DFT results

compound; symmetry; system; method; remark; result
VPd3; Pm-3m; -; BEEF-vdW; doubtful: it includes the strain energy of another functional's geometry; formation energy from the elements -0.18 eV atom⁻¹
HgTe2Zn; #156; Sb-for-Te substitution (next to 4 Hg), 1 out of 16; SevenNet-0 (machine-learned potential); -; substitutional energy 0.40 eV
Co4Ni4Pt; #139; neutral vacancy on the Co sublattice, vs. pure elements, 27 atoms/cell; BEEF-vdW; doubtful: it includes the strain energy of another functional's geometry; formation energy 1.54 eV
SrRhAs; P63/mmc; (11-20) surface, 8.3 Å film; r2SCAN+SOC; -; average DOS within approximately ±0.2 eV of the Fermi level 0.633 states/eV per atom
CoRuSi2Sr2; #115; -; HSE12s; -; cell volume per atom 24.2 Å³ per atom
Mo3V; #225; -; HSE06 hybrid DFT; doubtful: it includes the strain energy of another functional's geometry; formation energy from the elements -0.11 eV atom⁻¹
AuIr2Zn3; #10; -; r2SCAN+D3(BJ); -; average DOS within approximately ±0.4 eV of the Fermi level 0.200 states/eV per atom
RuPt2; I4/mmm; (001) surface, 11.7 Å film; r2SCAN+SOC; -; average DOS within approximately ±0.2 eV of the Fermi level 1.217 states/eV per atom
GaH2K; #63; (001)-oriented surface, slab thickness = 18.0 Å; r2SCAN meta-GGA; -; ionisation energy 2.76 eV
CaAuSb; P63mc; (10-10) surface, 8.1 Å film; DFT (PBEsol); -; ionisation energy 4.33 eV
CrAlF6; R-3; (11-20) surface, 9.9 Å film; DFT (PBEsol); -; magnetic moment 0.38 μB per atom
CaMgAgGa; F-43m; -; DFT (PBEsol); -; "stiffness matrix element C44 31.67 GPa; Voigt-Reuss-Hill Poisson ratio ν_VRH 0.315; longitudinal sound velocity vl (polycrystalline) 4.071 km s⁻¹; polycrystalline transverse sound velocity 2.115 km s⁻¹; Debye characteristic temperature from elastic data 257.0 K"